DFT results

r2SCAN + spin-orbit coupling predicts that monoclinic K2NaIn3Cl6 (C2/m) has a valence-band spin splitting Δv of 0.00 meV, a spin-splitting coefficient αVB of 0.00 eV Å, a conduction-band spin splitting Δc of 0.00 meV and a SOC-induced spin-splitting parameter α (conduction band) of 0.00 eV Å.
r2SCAN + spin-orbit coupling predicts that triclinic S4I2O15 (P1) has a valence-band spin splitting Δv of 6 meV, a spin-splitting coefficient αVB of 0.08 eV Å and a conduction-band spin splitting Δc of 13 meV.
r2SCAN + spin-orbit coupling gives C14H12N6S2 (P-1) a valence-band spin splitting Δv of 0.00 meV, a spin-splitting coefficient αVB of 0.00 eV Å, a conduction-band spin splitting Δc of 0.00 meV and a SOC-induced spin-splitting parameter α (conduction band) of 0.00 eV Å.
r2SCAN + spin-orbit coupling predicts that Hf2N2Se (P63/mmc) has a valence-band spin splitting Δv of 0.00 meV, a spin-splitting coefficient αVB of 0.00 eV Å, a conduction-band spin splitting Δc of 0.00 meV and a SOC-induced spin-splitting parameter α (conduction band) of 0.00 eV Å.
r2SCAN + spin-orbit coupling predicts that trigonal Rb3Mg2CdCl9 (P-3m1) has a valence-band spin splitting Δv of 0.00 meV, a spin-splitting coefficient αVB of 0.00 eV Å, a conduction-band spin splitting Δc of 0.00 meV and a SOC-induced spin-splitting parameter α (conduction band) of 0.00 eV Å.
r2SCAN + spin-orbit coupling gives trigonal Ge2As2Te5 (P-3m1) a valence-band spin splitting Δv of 0.00 meV, a spin-splitting coefficient αVB of 0.00 eV Å, a conduction-band spin splitting Δc of 0.00 meV and a SOC-induced spin-splitting parameter α (conduction band) of 0.00 eV Å.
r2SCAN + spin-orbit coupling gives triclinic Ag2AsCl5 (P1) a valence-band spin splitting Δv of 5 meV, a spin-splitting coefficient αVB of 0.11 eV Å and a conduction-band spin splitting Δc of 82 meV.
r2SCAN + spin-orbit coupling gives rhombohedral NaSbTeS (R3m) a valence-band spin splitting Δv of 160 meV, a conduction-band spin splitting Δc of 26 meV and a SOC-induced spin-splitting parameter α (conduction band) of 0.82 eV Å.
r2SCAN + spin-orbit coupling gives monoclinic ordered K0.5Na0.5SbO2 (C2) a valence-band spin splitting Δv of 0.00 meV and a conduction-band spin splitting Δc of 0.00 meV.
r2SCAN + spin-orbit coupling predicts that trigonal ordered Cs0.5K0.5B4O6F (P321) has a valence-band spin splitting Δv of 0.00 meV and a conduction-band spin splitting Δc of 0.00 meV.
r2SCAN + spin-orbit coupling predicts that orthorhombic Ca2GeSe4 (Ama2) has a valence-band spin splitting Δv of 3 meV, a spin-splitting coefficient αVB of 0.12 eV Å and a conduction-band spin splitting Δc of 0.00 meV.
r2SCAN + spin-orbit coupling predicts that monoclinic Ag2In2SiS6 (Cc) has a valence-band spin splitting Δv of 0.00 meV and a conduction-band spin splitting Δc of 0.00 meV.